Calculated properties

Ga4Mn3PdY2 (No. 115); HSE12; atomic volume: 19.5 Å³ per atom